rev-vdW-DF2//r2SCAN+rVV10 run on clean m-HfO2(-111), reaction Hf(Me2amd)* + H(Me2amd)(g) → Hf(Me2amd)2* + H* (on O) (Me2amd = N,N'-dimethylacetamidinate) at a top Hf atom (originally bonded to 6 O), 1.31 nm² slab cell (remark: not checked against measurements; a state may be metastable) finished: reaction energy of the ligand's uptake = -0.71 eV
rev-vdW-DF2//r2SCAN+rVV10 run on (111)-oriented CaF2 surface, reaction Ca* + F* + H(Me2amd)(g) → Ca(Me2amd)* + HF(g) (Me2amd = N,N'-dimethylacetamidinate) at a top Ca atom (originally bonded to 7 F), 1.52 nm² slab cell (remark: not checked against measurements) finished: reaction energy of the ligand's uptake = 1.37 eV